DFT results

TPSS gives RbLiH2 (P4/mmm) (remark: doubtful) a hole mass (harmonic mean over directions) of 0.748 m_e. PBEsol predicts that Al4PAs3 (Cm, monoclinic) (-2.25% biaxial strain parallel to (001)) has a hole mass (harmonic mean over directions) of 0.344 m_e, an energy relative to the unstrained cell of 9.793 meV/atom and a mean in-plane stress, positive in tension of -3.161 GPa. r2SCAN predicts that WMg6SeO12 (R-3, rhombohedral) (remark: doubtful) has a hole mass (harmonic mean over directions) of 5.613 m_e. PBE predicts that Y3In4N7 (C2/m) (on the lattice of Y3Sc4N7) (remark: doubtful) has a hole mass (harmonic mean over directions) of 0.627 m_e. r2SCAN+rVV10 predicts that Hf2CaSrO6 (I-42m, tetragonal) has a hole mass (harmonic mean over directions) of 1.086 m_e. PBE predicts that LiKHI (P4mm, tetragonal) (biaxially strained by +3% in the (100) plane, cell otherwise fixed) (remark: doubtful) has a hole mass (harmonic mean over directions) of 0.718 m_e. PBEsol gives ZnCdMgSe3 (P3m1, trigonal) a hole mass (harmonic mean over directions) of 0.289 m_e. PBE gives SiO2 (P6222) (at 5 GPa) (remark: doubtful) a hole mass (harmonic mean over directions) of 2.756 m_e. PBEsol predicts that InSc3Y2N6 (P3m1, trigonal) (at the lattice parameters of Y2Sc3GaN6) has a hole mass (harmonic mean over directions) of 0.396 m_e. SCAN predicts that AlIn2YO6 (R3, rhombohedral) (uniaxial strain ∥ [0001]: +1.6%) has a hole mass (harmonic mean over directions) of 2.328 m_e, an energy relative to the unstrained cell of 1.575 meV/atom and a uniaxial stress, positive in tension of 2.994 GPa. r2SCAN gives a sheet of BiSbSeTe2 (+1.5% uniaxial strain in its plane, at right angles to a shortest lattice vector) (remark: doubtful) a hole mass (harmonic mean over directions) of 0.481 m_e. PBEsol predicts that CsO (Immm) (+1% uniaxial strain along [001]) has a hole mass (harmonic mean over directions) of 1.515 m_e, an energy relative to the unstrained cell of 0.293 meV/atom and a uniaxial stress, positive in tension of 0.455 GPa.